Calculations on Sr₈Hf₈O₂₃(CO) [#6] (non-spin-polarized) with DFT-r2SCAN yield a calculated bandgap energy of 0.63 eV.